[SevenNet-0 (machine-learned potential)] TiRh2Ga (Fm-3m) (remark: doubtful: the cell is unstable against strain in DFT): Hill-averaged shear modulus GH = 26.08 GPa, Young's modulus (Voigt–Reuss–Hill average) = 74.88 GPa, elastic constant C11 = 202.8 GPa, elastic constant C12 = 189.2 GPa, elastic constant C44 = 58.22 GPa, Poisson's ratio (Hill) = 0.436
[SOGGA] SrGaSiH (P3m1), +2.4% biaxial strain in the (10-10) plane, other dimensions held: lowest optical phonon frequency at Γ (imaginary shown as negative) = 122.8 1/cm
[DFT-r2SCAN] CdSnBr₆ (P3̄): density = 4.571 g/cc, average nearest-neighbor distance = 2.648 Å, lattice constant a = 6.866 Å, cell parameter along the c axis = 18.97 Å
[rev-vdW-DF2] HfTe2 (P63mc), -1.6% biaxial strain in the (0001) plane: mean density of states in a window of roughly ±0.2 eV centred on EF = 0.316 states/eV per atom, ΔE vs. the undeformed cell = 3.488 meV/atom, mean in-plane normal stress in the tension-positive convention = -1.264 GPa
[DFT-PBEsol] TaFe₂B (Cmcm): ΔEf = -0.51 eV atom⁻¹
[WC] InGaAl₃O₈ (Cm) (remark: doubtful: the average over energy may be far from the value at the Fermi level itself, and can even change the other way): mean density of states in a window of roughly ±0.4 eV centred on EF = 0.424 states/eV per atom
[MS-PBEl] hexagonal tungsten(VI) oxide (P6/mmm), +2% biaxial strain in the (11-20) plane: electron band mass = 0.26 m0; vs observed: unstrained WO3 (P21/c): electron mass 0.9 m_e (298 K, approximate value)
[DFT-PBEsol] Rb₃ErV₂O₈ (P3̄m1), on the lattice of K3ErV2O8: magnetic moment = 0.21 μ_B/atom
[MACE-MPA-0 (machine-learned potential)] Tl₂NiSnTe₄ (I4̄2m): ΔEf = -0.17 eV atom⁻¹
[DFT-PBEsol] Ta₃TiMn₈Ga₄ (Pm3̄m): ΔEf = -0.24 eV atom⁻¹
[DFT-HSE06] Ga₂Al₄P₃Sb₃ (Pmm2): calculated min. direct gap = 1.135 eV, total energy with respect to the P4̄m2 configuration with 22% unlike-atom pairs = 0.535 meV/atom
[PBEsol+SOC] Mg₃ZnV₂O₈ (R3̄m): magnetic moment = 0.14 μ_B/atom
[DFT-r2SCAN] CoIr₃ (Pm3̄m): atomic volume = 13.4 Å³/atom
[DFT-r2SCAN] Si₂CGe (Pmc2₁): lattice constant a = 3.440 Å, lattice parameter b = 6.092 Å, cell parameter along the c axis = 5.723 Å, density = 3.900 g/cc, average nearest-neighbor distance = 2.036 Å, shortest C–neighbor distance in the first coordination shell = 1.917 Å
[DFT-r2SCAN] MoNiAg₂Al₆ (Amm2), at 6 GPa: maximum first-shell Ni–neighbour separation r_max = 2.779 Å, volume change = -4.254 %
[rVV10] CAl₄Cl₆O (R3m): calculated electronic band gap = 2.39 eV
[DFT-r2SCAN] LaScAl2O6 (P4/mmm), at 3 GPa: electron band mass = 0.81 m0
[DFT (LDA)] Ni₂Cu₃Ag₃Al₂ (Pm) (remark: doubtful: it includes the strain energy of another functional's geometry): ΔEf = 0.09 eV atom⁻¹
[EAM (force field)] Zr₅Al₃ (I4/mcm), -2.25% uniaxial strain along [001]: atomic volume = 21.4 Å³/atom
[r2SCAN+D3(BJ)] Hf₂VS₂Se₄ (Cm), +1% biaxial strain in the (001) plane: lattice constant a = 18.88 Å, lattice parameter b = 3.645 Å, cell parameter along the c axis = 5.993 Å, density = 6.345 g/cc, average nearest-neighbor distance = 2.529 Å, shortest Se–neighbor distance in the first coordination shell = 2.496 Å
[rev-vdW-DF2] ZrMo₃Se₆Te₂ (P3m1): atomic volume = 22.3 Å³/atom
[TM] BaPdP₂ (Cmcm) (remark: doubtful: it includes the strain energy of another functional's geometry): ΔEf = -0.80 eV atom⁻¹
[GFN1-xTB (tight binding)] InGa4AlP6 (Pmm2): Debye temperature from elastic constants = 369.0 K
[DFT-r2SCAN] K₂Li₄UO₆ (P3̄m1) (remark: doubtful): electron band mass = 6.61 m0